First-principles data

When Mn3Ga4Si3N10 (space group P1) is calculated with r2SCAN, the density is 5.09 g/cm³, the energy above competing phases is 82 meV/atom and the cohesive energy is 4.95 eV/atom.
When TlBOF2 (space group Pnma) is calculated with PBE, the volume is 15.6 Å³ per atom.
We ran evGW0 on scheelite-type hafnium germanate and found that its calculated band gap is 6.82 eV.
We ran r²SCAN with spin-orbit coupling in second variation on KCrCl2 (space group I4/mcm) and found that its orbital moment of the most magnetic atom in r2SCAN is -0.007 μB.